Compound  Symmetry  System  Method  Remark  Result
amorphous HfO2 with 6.7 OH per nm²  -  reaction Hf(NMe2)4 → HfC8H24N4(H)* (in which the surface's O-H bond parts, with what it took from the surface in brackets; Hf(NMe2)4 = tetrakis(dimethylamido)hafnium) at a full inhibitor layer of iodoethane (bound by EtI → C2H5* + I*; 1.7 per nm²), 1.19 nm² cell, gas at 10 Pa  transition-state theory on optB88-vdW//r2SCAN+rVV10  not checked against measurements; crowded by its periodic images; from a constrained structure, not a true saddle; one patch of a glass that a learned potential made; other bonds change too; the product can fall back, so it assumes a further step that takes 1 s; with estimated vibrations  log10(r<sub>net</sub> / s⁻¹) per site at 150 °C, competing reactions neglected 3.2; log10(r<sub>net</sub> / s⁻¹) per site at 250 °C, competing reactions neglected -1.4; log10(r<sub>net</sub> / s⁻¹) per site at 350 °C, competing reactions neglected -4.5
MgO  Fm-3m  vacancy of Mg next to interstitial H, in its lowest form at each charge  HSE06  the supercell may bias an open shell's anisotropy; not checked against measurements  shift of the defect formation energy on -1.5% hydrostatic volume change, q = +1, Fermi level pinned at the valence band maximum 41 meV; shift of the defect formation energy on +1.5% hydrostatic volume change, q = +1, Fermi level pinned at the valence band maximum -49 meV; change in defect formation energy at -2% biaxial strain in the (001) plane, most favorable orientation, charge state +1, Fermi level at the VBM 68 meV; change in defect formation energy at +2% biaxial strain in the (001) plane, most favorable orientation, charge state +1, Fermi level at the VBM -137 meV; change in defect formation energy at -1% strain under uniaxial stress along [110] for charge state +1, most favorable orientation, Fermi level at the VBM 30 meV; change in defect formation energy at +1% strain under uniaxial stress along [110] for charge state +1, most favorable orientation, Fermi level at the VBM -1 meV